Computed values

We ran HSE12s+SOC on SnPb4S3Se2 (space group #44) ((100) plane strained biaxially by -1%) and found that its theoretical Eg^dir is 0.206 eV, its E_strain is -0.712 meV per atom and its average of the two in-plane principal stresses (tension taken as positive) is -0.843 GPa.